DFT results

Calculations on Pt2Ni3B2 (space group C2/m) (at p = 4.5 GPa) with r2SCAN+rVV10 yield a DOS within ~0.2 eV of EF of 0.448 states/eV per atom. Calculations on CV2 (space group P-3m1) with LDA+SOC yield a DOS within ~0.2 eV of EF of 0.568 states/eV per atom and an average Fermi velocity of 2.090 10⁵ m/s. Calculations on TiAg (space group Pm-3m) (cell parameters taken from TiRu) with HSE06 yield a DOS within ~0.2 eV of EF of 0.476 states/eV per atom, a spin polarisation in the vicinity of the Fermi level of 0.04 %, an elastic stiffness c11 of 243.6 GPa, an elastic stiffness c12 of 289.1 GPa, an elastic stiffness c44 of 123.1 GPa and a maximum site-projected spin moment of 0.838 μB. With WC, we obtain for CsCl-type MnPd ((001)-plane biaxial strain: +2.4%, cell clamped out of plane) (remark: not the ground state) a DOS within ~0.2 eV of EF of 0.546 states/eV per atom, an average Fermi velocity of 5.152 10⁵ m/s, a spin polarisation in the vicinity of the Fermi level of -49.91 %, a maximum site-projected spin moment of 3.840 μB, a magneto-crystalline anisotropy energy per atom (positive values indicate an easy axis) of 0.038 meV atom⁻¹ and a magnetocrystalline anisotropy energy density (positive for an easy axis) of 0.400 MJ/m³. When unstrained MnPd (CuAuI type, P4/mmm) is measured, the ordered moment is 4.4 μB (for Mn, 298 K, neutron diffraction). With HSE12s+SOC, we obtain for HfPt2Se5Te (space group P3m1) a DOS within ~0.2 eV of EF of 0.069 states/eV per atom. Calculations on MoAg (space group Pmma) with HSE06 yield a DOS within ~0.2 eV of EF of 0.578 states/eV per atom and an average Fermi velocity of 5.576 10⁵ m/s. Calculations on Ti4MoCu3 (space group P4/mmm) (-2.4% [100] uniaxial strain, lateral dimensions fixed) with PBEsol yield a DOS within ~0.2 eV of EF of 1.012 states/eV per atom, a spin polarisation in the vicinity of the Fermi level of -1.33 %, a maximum site-projected spin moment of 0.542 μB, a ΔE vs. the undeformed cell of 5.789 meV atom⁻¹ and an applied uniaxial stress (σ > 0 for tension) of -5.076 GPa. With PBEsol, we obtain for BaNiGa2 (space group Cmcm) a DOS within ~0.2 eV of EF of 0.598 states/eV per atom.